Sb2SSeI2 (space group Pmn21, orthorhombic), ε_[010] = -2.4%, uniaxial; MACE-MPA-0+D3(BJ) (machine-learned potential); strain energy per atom: 1.536 meV atom⁻¹; stress along the uniaxial loading direction (positive for tension): -0.653 GPa
Ti3TaSi8 (space group Cm, monoclinic), ε_[010] = +3.6%, uniaxial; SevenNet-l3i5 (machine-learned potential); strain energy per atom: 8.693 meV atom⁻¹; stress along the uniaxial loading direction (positive for tension): 5.340 GPa